DFT results

We ran rev-vdW-DF2 on Ti2PtSe2Te4 [P3m1] (-1.5% uniaxial strain along [11-20]) and found that its lattice constant c is 18.14 angstrom, its D_calc is 7.068 g/cm^3, its average nearest-neighbor distance is 2.656 angstrom, its minimum distance from Se to its nearest neighbors is 2.573 angstrom, its longest Se bond length in the first coordination shell is 2.593 angstrom and its strain averaged over the two transverse directions is 0.562 %. We ran PET-OMat-S (machine-learned potential) on Sc2AlN3 [No. 164] and found that its arithmetic mean of the Voigt and Reuss shear moduli is 136.2 GPa, its aggregate Young's modulus Y (VRH) is 335.4 GPa, its elastic constant C11 is 407.8 GPa, its elastic constant C12 is 119.6 GPa, its elastic constant C13 is 92.83 GPa and its elastic constant C33 is 448.9 GPa. We ran PET-OMat-S (machine-learned potential) on ZrNbTi2Si4 [Pmmm] and found that its E_form is -0.47 eV per atom. When WP [I41md] is calculated with DFT (LDA), the DOS within ~0.2 eV of EF is 0.525 states/eV per atom and the Fermi velocity averaged over the Fermi surface is 4.786 10⁵ m/s.